DFT results

LAK + Landauer transport gives F at the Σ3 (112) coherent twin (symmetric tilt about [1$\bar{1}$0]) in bcc Mo (solute in interstitial positions, 8.22 per nm² of boundary area) (remark: the same calculation in r2SCAN missed its lab check on pure metals' clean boundaries; the solute changed the boundary's structure) a RA_doped − RA_clean of 0.953 fΩ m², a resistance-area product of 1.62 fΩ m², a R̄ of 65.1 % and a Landauer conductance divided by cross-sectional area of 0.4019 ×10¹⁵ S/m².